DFT results

We ran HSE06 hybrid DFT on ZnCd3Se4O12 (space group P-1, no. 2) (remark: doubtful: it includes the strain energy of another functional's geometry) and found that its ΔE_mix vs. Pnma CdSeO3 and Pnma ZnSeO3 is 4.737 meV atom⁻¹.